r2SCAN+rVV10 run on Sc4InBAs6 (#156) (remark: doubtful: the gap is so narrow that the bands may be inverted) finished: reciprocal of the direction-averaged inverse hole effective mass = 0.352 m₀